[HSE06] vanadium gallium antimonide V6GaSb (space group Pm-3): formation energy = -0.28 eV/atom
[r2SCAN] Cd1 Ge1 Li2 S2 Se2 (space group P1) (remark: doubtful): average electron effective mass = 0.35 m_0
[PBEsol] VCrNi8 intermetallic (space group P4/m), -1.2% biaxial strain in the (001) plane: lowest Γ-point phonon frequency excluding acoustic modes (imaginary reported as negative) = 173.9 cm⁻¹
[PET-OMat-S (machine-learned potential)] Sc2ZrAl6 intermetallic (space group P6/mmm): V/N = 18.3 Å³/atom
[rVV10] Br2 I2 Mo1 O1 (space group C2/m), +1.5% biaxial strain in the (001) plane, other dimensions held: lowest Γ-point phonon frequency excluding acoustic modes (imaginary reported as negative) = -139.7 cm⁻¹
[SCAN+rVV10] BaPd2Sn intermetallic (space group R-3m): formation energy = -0.76 eV/atom
[BEEF-vdW] zirconium osmium silicide ZrOsSi (space group P-62m): DOS within ~0.2 eV of EF = 0.476 states/eV per atom
[PBEsol] Hf1 S6 Se2 Sn3 (space group C2/m): lowest Γ-point phonon frequency excluding acoustic modes (imaginary reported as negative) = 24.62 cm⁻¹, mean phonon thermal conductivity κph at a temperature of 300 K = 1.425 W m-1 K-1, lattice thermal conductivity (κxx + κyy + κzz)/3 at 300 K with one isotope per element = 1.433 W m-1 K-1
[optB88-vdW] ordered TiS1.5Se0.5 (space group P-3m1): DOS within ~0.4 eV of EF = 0.275 states/eV per atom
[HSE06] ordered Cd0.6Mg0.4Se (space group R3m), +2.4% shear strain between [1-100] and [11-20]: calculated band gap = 1.88 eV
[r2SCAN] Pt4Ge4Te3S (space group R3): V/N = 20.0 Å³/atom
[r2SCAN] Ag1 In1 O8 Te2 (space group C2/m), -1.5% biaxial strain in the (001) plane: total energy per atom referenced to zero strain = 1.530 meV atom⁻¹, average in-plane normal stress (+ tensile, − compressive) = -1.021 GPa
[LDA] Nb3Rh intermetallic (space group Fm-3m): DOS within ~0.2 eV of EF = 0.681 states/eV per atom, total-energy difference E − E_Pm-3n = 51.11 meV atom⁻¹
[revTPSS] VSeBr (space group P21/m), at 4 GPa: largest atomic spin magnetic moment = 1.911 μB
[HSE06] GaNbO4 (gallium orthoniobate) (space group C2/m), +1.5% biaxial strain in the (010) plane: lowest Γ-point phonon frequency excluding acoustic modes (imaginary reported as negative) = 118.6 cm⁻¹
[r2SCAN] Ga5 In2 P6 Sb1 (space group R3m): calculated Eg^dir = 0.314 eV